{"formula": "MoPt3Cu2", "sg": "P4/mmm", "case": "(001)-plane biaxial strain: +1%", "xc": "PBEsol", "volume [Å³/atom]": 13.8}